Sc3Hf2N4 (scandium hafnium nitride) in R-3m (+1% uniaxial strain along [0001], other dimensions held) was studied in HSE, where its density of states within about 0.2 eV of the Fermi level equals 0.241 states/eV per atom, its energy relative to the unstrained cell equals 1.247 meV/atom and its uniaxial stress, positive in tension equals 3.090 GPa.

LaIrCoO6 in P312 was studied in GGA-PBEsol (remark: doubtful), where its density of states within about 0.2 eV of the Fermi level equals 0.428 states/eV per atom.

Within revTPSS, TaNb4Ru5 in P2/m (+1.6% uniaxial strain along [001]) is found to have a density of states within about 0.2 eV of the Fermi level of 0.667 states/eV per atom.

Within GGA-PBEsol, YbCd2P2 (ytterbium cadmium phosphide) in P-3m1 (remark: doubtful: the average over energy may be far from the value at the Fermi level itself, and can even change the other way) is found to have a density of states within about 0.2 eV of the Fermi level of 0.596 states/eV per atom.